According to DD-RSH-CAM, YLuPAsO<sub>8</sub> [I-4m2, #119] (on the lattice of YLuVAsO8) has a calculated bandgap of 8.2 eV.